{"compound": "gaseous Ir(EtCp)(C2H4)2⁺", "system": "doublet, cation of: (ethylcyclopentadienyl)bis(ethylene)iridium", "method": "ωB97X-D3(BJ)", "lowest Hirshfeld spin population on one ethylene ligand": 0.12, "highest Hirshfeld spin population on one ethylene ligand": 0.13}